Within DFT (r2SCAN), the (10-11) surface plane of calcium gallium arsenide (CaGa2As2) (space group P63/mmc, no. 194) (terminated by a half layer of CaGa2, with Ga beneath) is found to have a perpendicular relaxation of the outermost calcium atoms away from the slab's central plane of -0.19 Å.